- reduced-density amorphous InGaZnO4 (ρ = 5.24 g cm⁻³), O atom (bonded to 2 In and 1 Zn at 2.00 to 2.18 Å), defect-free, quenched sample 2: LAK on r²SCAN geometries (remark: such values missed their lab check; a learned potential made the glass) quadrupole coupling C_Q of ¹⁷O 5.09 MHz